r²SCAN run on AlLuH4F2 [I4/mmm, tetragonal] finished: average volume per atom = 13.8 Å^3/atom
MACE-MPA-0 (machine-learned potential) run on ordered Si0.1Ge0.9 [I-4m2, tetragonal] finished: average volume per atom = 23.0 Å^3/atom
HSE06+D3 run on C2Cl4N3P [Cmcm, orthorhombic], (010) in-plane biaxial strain of +0.75% finished: average volume per atom = 20.8 Å^3/atom
r²SCAN run on GaAu2RhSc4 [R-3m, rhombohedral], at 3 gigapascals finished: average volume per atom = 18.2 Å^3/atom